[PET-OMat-S+D3(BJ) (machine-learned potential)] GaAl2P2As (space group I-4m2, No. 119): elastic constant C44 = 58.29 GPa, Poisson's ratio (Hill average) = 0.265, Vickers hardness (empirical estimate) = 6.802 GPa, longitudinal speed of sound in a polycrystal = 6.406 km/s, transverse speed of sound in a polycrystal = 3.625 km/s, elastic Debye temperature = 434.8 K